one Pb atom adsorbed on bare NiSi(010) (Pnma, b < a and b < c) was studied in r2SCAN+rVV10 (remark: the thin slab distorts; the surface is metastable, as it has a lower form), where its shortest adatom–Ni bond length at the global-minimum site equals 2.72 angstrom, its height above the topmost atom of the clean surface at the most stable adsorption site equals 1.60 angstrom, its Bader charge in the ground-state adsorption site equals 0.40 e and its adatom spin moment magnitude (Hirshfeld) at the preferred adsorption site equals 0.00 Bohr magnetons.